First-principles data

PBEsol at r2SCAN's lattice predicts that Na on Cu's site next to interstitial H in Cu2O [Pn-3m] (charge 0, C1 but nearly Cs symmetry) has a mean distance from H to 3 Cu neighbours (for the defect's H) of 1.772 Å.